Simulation summary

Within r²SCAN+rVV10, single Sb atom on free-standing ML 1T-HfSe$_2$ with a top-bottom Se vacancy pair at the shortest possible separation (where it lands) (remark: the spin state depends on the k-mesh) is found to have a Hirshfeld moment of Sb of 0.00 μB and a net spin moment of 1 μB.